DFT results

[PET-OMat-S (machine-learned potential)] W4N3 (I4/mmm): formation energy = 0.00 eV per atom
[PET-OMat-S (machine-learned potential)] CoNiAl2 (R3m): formation energy = -0.10 eV per atom
[PW91] Ta4C5 (I4/m) (remark: doubtful: it includes the strain energy of another functional's geometry): formation energy = -0.21 eV per atom
[DFT (PBEsol)] Rb2SnPbI6 (P4/mmm): formation energy = -1.07 eV per atom
[r²SCAN+rVV10] NaGaS2 (P-6m2) (remark: doubtful: it includes the strain energy of another functional's geometry): formation energy = -0.34 eV per atom
[DFT (r2SCAN)] Y8O8STe3 (P4/mmm) (remark: doubtful: it includes the strain energy of another functional's geometry): formation energy = -3.32 eV per atom
[DFT (r2SCAN)] Ti2NbCo8Cu (Pmm2): formation energy = -0.02 eV per atom
[SevenNet-l3i5 (machine-learned potential)] lithium rhenate(VII) (LiReO4) (Fd-3m): formation energy = -1.78 eV per atom; vs measured: LiReO4 (phase not stated): formation enthalpy -1060.4 kJ/mol, or -1.8317 eV/atom (298.15 K)